Simulation summary

crystal & space group & system & functional & result \\
\hline
rhombohedral ZnGeN$_2$ & No. 160 & Zn-site Au ($\mathrm{Au_{Zn}}$), on 1 of 7 sublattice sites & PBEsol & lattice constant a 3.197 Å; lattice parameter c 15.93 Å; average distance from the impurity site to the 4 nearest atoms 2.175 Å; relative change in volume per atom 1.979 % \\
cubic AlCoMnSi & No. 216 & - & PBEsol & lattice constant a 5.582 Å; mass density 6.453 g/cm³; average nearest-neighbor distance ⟨d$_{NN}$⟩ 2.417 Å; shortest nearest-neighbor distance 2.417 Å \\
BaSn5 & P6/mmm & Sr substituting for Ba, 16.7% Sr & r2SCAN & lattice constant a 5.415 Å; lattice parameter c 7.107 Å; average distance from the impurity site to the 14 nearest atoms 3.690 Å; relative change in volume per atom -0.990 % \\
trigonal Zn$_3$CdS$_2$Se$_2$ & No. 156 & Zn-site Al ($\mathrm{Al_{Zn}}$) (next to 4 S), x_Al = 8.33% & PBE & lattice constant a 4.044 Å; lattice parameter c 13.36 Å; average distance from the impurity site to the 4 nearest atoms 2.350 Å; relative change in volume per atom 1.569 % \\